Calculated properties

formula, theory, remark, diffusion barrier of the Pd_CuV_Cu pair along [001] [eV], diffusion barrier of the Pd_CuV_Cu pair along [1-20] [eV], Em^[001] (Pd interstitial/interstitialcy) [eV], Em^[1-20] (Pd interstitial/interstitialcy) [eV]
Pd migration along the Σ5 (210)[001] symmetric tilt grain boundary in fcc Cu, PBEsol, the same calculation in r2SCAN missed its lab check, 0.80, 0.89, 1.23, 1.59